According to DFT (r2SCAN), La3InTe6 [P21212] has an E_form of -1.52 eV atom⁻¹.
According to DFT (r2SCAN), Nb₆Zn₇ [R-3m] has an E_form of -0.20 eV atom⁻¹.
According to DFT (r2SCAN), the (111) surface of LaGaOS2 [Pbcm] has a surface formation energy of 0.63 J/m2.
At the r2SCAN+rVV10 level, the (110) face of Hf₃Cd₃O [Fd-3m] shows a surface formation energy of 1.55 J/m2.